DFT results

Q: What does vdW-DF-cx give for a W-on-Zr substitution (15-fold site) in zirconium aluminum nitride Zr<sub>3</sub>AlN (space group Cmcm, #63) (1 in 18) (remark: doubtful: it includes the strain energy of another functional's geometry)?
A: The substitution energy is 1.7 eV.

Q: What does MACE-MPA-0 (machine-learned potential) give for Cu<sub>4</sub>ZnCdGe<sub>2</sub>S<sub>4</sub>Te<sub>4</sub> (space group P1, #1)?
A: The mean atomic volume is 24 Å³ per atom.